* Y-doped, O-deficient tetragonal ZrO$_{2}$ (P42/nmc) with Y on 6.25% of cation sites and compensating vacancies on 1.56% of O sites, Zr$_{30}$Y$_{2}$O$_{63}$ SQS supercell, one configuration, matched to the polar phase's (001) plane at +1% biaxial strain, own lowest-energy orientation: r2SCAN+rVV10 (remark: not checked against measurements) shortest edge of the pseudocubic cell 5.072 Å, middle edge of the pseudocubic cell 5.127 Å, longest edge of the pseudocubic cell 5.333 Å
* zinc-blende GaAs (F-43m), S on As's site, with the pure elements as reservoirs: HSE06 (remark: not checked against measurements) formation energy with Fermi level in mid gap -0.17 eV, most stable charge with Fermi level in mid gap 1 e, formation energy with Fermi level at valence band top (charge +1) -0.85 eV
* amorphous SiO$_{2}$ surface with an OH density of 4.1 nm⁻², reaction O-H* + AlMe2(OiPr) → O-AlMe(OiPr)* + CH4 (AlMe2(OiPr) = isopropoxodimethylaluminium) at a full inhibitor layer of (dimethylamino)trimethylsilane (bound by SiMe3(NMe2) + H* → SiC3H9* + C2H7N; 2.8 per nm²), less one molecule per cell,, 1.45 nm² surface unit cell, gas-phase pressure of 10 Pa: transition-state theory on rev-vdW-DF2//r2SCAN+rVV10 (remark: not checked against measurements; an unconfirmed saddle; one patch of a glass that a learned potential made; the slab has a lower form; with estimated vibrations) log10 of the rate constant of the reaction from the adsorbed state in s⁻¹ (250 °C) 6.8
* thallium interstitial in amorphous InGaZnO$_{4}$, charge +3, Fermi level at the gap centre, ⟨lowest-energy site⟩ averaged over the simulation cells: HSE06 on r2SCAN geometries (remark: not checked against measurements; a learned potential made the glass) solution energy (against a free Tl atom) -2.83 eV
* the gas-phase reaction Fe(mmp)2 → Fe(mmp) + mmp, mmp: 1-methoxy-2-methyl-2-propoxo: a collision-limit estimate on PBE0-D3(BJ) (remark: not checked against measurements) log10 of an upper bound on the high-pressure rate constant in s⁻¹ (200 °C) -25.9, log10 of an upper bound on the high-pressure rate constant in s⁻¹ (300 °C) -17.7, log10 of an upper bound on the high-pressure rate constant in s⁻¹ (400 °C) -12.0
* Si, H–Te complex (H$_{\mathrm{i}}$–Te$_{\mathrm{Si}}$), charge +1, C3v symmetry, local vibrational mode: the highest of 2, mainly a stretch of Si-H: r2SCAN anharmonic fundamental wavenumber (along this mode alone) 1857 cm-1, anharmonic first-overtone wavenumber 3626 cm-1, anharmonic fundamental wavenumber (with D in place of H) 1350 cm-1, anharmonic H/D wavenumber ratio 1.376, anharmonic change of the wavenumber (from the harmonic one) -4.6 %
* Si dangling bond (backed by two Si and one O) with As in place of the Si near the interface of HfO2/SiO2 on Si(001), 0.6 Å inside the Si from interface 1, where its top (001) surface meets SiO$_{2}$: TASK (remark: one site in one model; the same calculation in HSE06 missed its lab check) transition level above valence band of Si (0/-2) 0.93 eV
* amorphous HfO$_{2}$ surface with an OH density of 6.7 nm⁻², reaction O-H* + HfCp(OMe)3 → O-Hf(C5H5)(OMe)2* + MeOH (HfCp(OMe)3 = (cyclopentadienyl)trimethoxohafnium) at a full inhibitor layer of bis(dimethylamino)dimethylsilane (bound by SiMe2(NMe2)2 + H* → SiC4H12N* + C2H7N; 1.7 per nm²), 1.19 nm² surface unit cell, gas-phase pressure of 10 Pa: transition-state theory on r2SCAN+rVV10 (remark: not checked against measurements; from a constrained structure, not a true saddle; includes a rearrangement of the surface; one patch of a glass that a learned potential made; the top may be a constrained point on the way into the layer; with estimated vibrations) log10 of the net rate per site in s⁻¹, ignoring competing reactions (150 °C) -7.5, log10 of the net rate per site in s⁻¹, ignoring competing reactions (250 °C) -7.6, log10 of the net rate per site in s⁻¹, ignoring competing reactions (350 °C) -7.6
* S substituting for Sc at the coincidence interface of Al3Sc(111) with Ta-terminated WC-type TaN(0001), one solute atom per 0.87 nm², matched at 1:4 surface cells, rotated by 0°, TaN strained by -1.6% and -1.6%: r2SCAN (remark: not checked against measurements; an idealized interface, with no sites tried inside the TaN) segregation energy from a substitutional site in bulk Al3Sc (negative if bound) (most stable site) -1.47 eV
* pristine TiN (100) facet, surface Ti atom (bonded to 5 N and H; 0.1 Å below the adsorbate-free surface's top heavy atom) beside intact adsorbed SiHMe3, coverage 0.86 × 10¹⁴ cm⁻²: RPBE ΔSCF on r2SCAN+rVV10 geometries (remark: its lab check passed, but had no case like this; its calibration, in a metal, may not carry over) core-level Ti 2p3/2 binding energy (from the Fermi level, calibrated to one measured line) 454.78 eV
* bare W(100) slab, one impact of a neutral 25 eV He atom, θ = 0° from the surface normal, impact parameter b = 0.53 Å (W, top layer) and 1.73 Å (W, depth 1.5 Å), T$_{slab}$ = 0 K, depth = 0 at the topmost host atom, negative above: r2SCAN molecular dynamics (remark: one trajectory, not a mean) kinetic energy of the projectile (at 13.1 fs) 22.17 eV, kinetic energy of the projectile (at 17.1 fs) 23.04 eV, kinetic energy of the projectile (at 20.9 fs) 23.61 eV, kinetic energy of the projectile (at 24.8 fs) 23.67 eV, kinetic energy of the projectile (at 28.6 fs) 23.75 eV
* the aqueous conversion of [Zr(C2H5O7P2)(OH)(H2O)4] (dodecahedral, singlet, ligand bound by 3 phosphoryl O, protonated at alcohol O and phosphoryl O) to [Zr(C2H6O7P2)(OH)2(H2O)2] (octahedral, singlet, ligand bound by 2 phosphoryl O, protonated at alcohol O and phosphoryl O ×2), balanced by liquid water; ligand, in any protonation state: 1-hydroxyethane-1,1-diphosphonate: LC-ωPBE-D3(BJ)/SMD//B3LYP-D4 with no outer waters (remark: not checked against measurements) standard Gibbs energy change at 25 °C -16.4 kJ/mol
* adlayer of WCp on Si-terminated tetragonal WSi2(112), periodic surface cell of 1.66 square nanometres: RPBE//rev-vdW-DF2 (remark: not checked against measurements; the surface itself rearranges; at best metastable in rev-vdW-DF2; a forced packing, past saturation) mean formation energy per adsorbate (5.4 per nm², against W(s), CH4(g) and H2(g)) 8.61 eV
* vitreous TiO$_{2}$, reaction Ti-O + HF → Ti-F + H-O of one molecule with one Ti-O bond, scission of one 1.79 Å bond chosen for its low-energy product, with 5 O around the attacked titanium and 2 Ti subtending 138° at the leaving oxygen: rev-vdW-DF2 on r2SCAN+rVV10 geometries (remark: the same calculation in r2SCAN+rVV10 missed its lab check on reaction energies; a learned potential made the glass; other bonds change too; the search is unsure in glasses with a metal; the attacked bond doesn't fully break) reaction energy (from the free gas and the empty glass, negative if favourable) -1.10 eV
* Si$_{2}$N$_{2}$O (#36), H–C complex (H$_{\mathrm{i}}$–C$_{\mathrm{N}}$), charge -1, spin 1/2, about C1 symmetry, nucleus: N with 3 Si at 1.68 to 1.74 Å, 2.27 Å from the atom with the most spin: HSE06 (remark: this charge is never the stable one) net p spin on the atom (in its PAW sphere) 0.018 electrons
* interstitial hydrogen in amorphous gallium zinc oxide (Ga:Zn = 1:1), simulation cell of 162 atoms, sample ID 2: HISS + transition-state theory with r2SCAN prefactors (remark: a learned potential made the glass; the activation energy is too high, to judge by measurements) activation energy of the defect's diffusivity (charge +1, 100 to 400 °C) 1.18 eV, log10 of the diffusivity's Arrhenius prefactor in cm²/s (charge +1, 100 to 400 °C) -1.3
* solid cobalt 2,4-pentanedionate (Co(C5H7O2)3), molecular crystal, SG P21/c, 4 f.u./primitive cell: r2SCAN-D4//rev-vdW-DF2 (remark: the same calculation in rev-vdW-DF2 missed its lab check on differences between like compounds) static sublimation energy (no vibrations) 135.8 kJ/mol, sublimation enthalpy at 298 K 129.1 kJ/mol, D4 dispersion part of the static sublimation energy 80.4 kJ/mol
* Fe adatom on free-standing 1H-MoS$_{2}$ monolayer with a MoS_3 vacancy cut from the upper face, one Mo removed with three of its S neighbours: r2SCAN+rVV10 (remark: this method missed its lab check) binding energy (at its deepest site, against the free atom, positive if bound) 5.45 eV, energy relative to bulk Fe (at its deepest site) -0.57 eV, energy relative to an adatom on the pristine sheet (at its deepest site) -3.38 eV
* Pd$_{5}$ZnP (#123): r2SCAN (remark: not checked against measurements) squared Drude plasma energy (along a) 19.8 eV², squared Drude plasma energy (along c) 25.7 eV²
* perovskite phase of NdLuO$_{3}$, Pnma, relaxed to zero stress, pseudocubic a ≤ b ≤ c, monodomain, T = 0 K, strain held fixed: r2SCAN+rVV10 with PBEsol's Born charges and ε∞ lowest principal static permittivity 21.0, middle principal static permittivity 24.5, highest principal static permittivity 28.0
* the gas-phase ion-pair formation e⁻ + MoF4(NH2) → MoF3(NH2)⁺ + F⁻ + e⁻: r2SCAN-D4//ωB97X-D3(BJ) (remark: not checked against measurements) thermochemical threshold energy at 0 K 9.51 eV
* amorphous In-Ga-Zn oxide (In:Ga:Zn = 2:2:1), Ga atom (bonded to 4 O at 1.83 to 1.88 Å), defect-free, quenched sample 6: HSE06 on r2SCAN geometries (remark: such values missed their lab check; a learned potential made the glass) quadrupole coupling C_Q of ⁷¹Ga -13.3 MHz
* gaseous As(OH)⁻, doublet, anion of: hydroxoarsenic: ωB97X-D3(BJ) Hirshfeld charge on the As atom -0.70 e, Hirshfeld charge on the hydroxo ligand -0.29 e, Hirshfeld spin population on the As atom 0.90, Hirshfeld spin population on the hydroxo ligand 0.10
* amorphous InGaZnO4 of low density (4.75 g/cm³), O atom (of those within 4 Å) whose 1s level changes most at an O vacancy (charge 0): r2SCAN with a full core hole (remark: such values missed their lab check; a learned potential made the glass; some sites aren't minima in HSE06; some sites include a lasting rearrangement of the glass) onset of the O K-edge absorption (where the cross-section reaches 0.25 Mb, with 1 eV broadening, calibrated to ZnO's measured peak, mean over 15 sites) 531.54 eV, onset of the O K-edge absorption (where the cross-section reaches 0.25 Mb, with 1 eV broadening, calibrated to ZnO's measured peak, lowest of 15 sites) 530.73 eV, onset of the O K-edge absorption (where the cross-section reaches 0.25 Mb, with 1 eV broadening, calibrated to ZnO's measured peak, highest of 15 sites) 532.12 eV, scatter (1σ) of the onset of the O K-edge absorption (over 15 sites) 0.38 eV, onset of the O K-edge absorption (where the cross-section reaches 0.25 Mb, with 1 eV broadening, calibrated to ZnO's measured peak, mean over the 3 sites where it's bonded to 2 In and 1 Ga) 531.65 eV, onset of the O K-edge absorption (where the cross-section reaches 0.25 Mb, with 1 eV broadening, calibrated to ZnO's measured peak, mean over the 4 sites where it's bonded to 1 In, 1 Ga and 1 Zn) 531.24 eV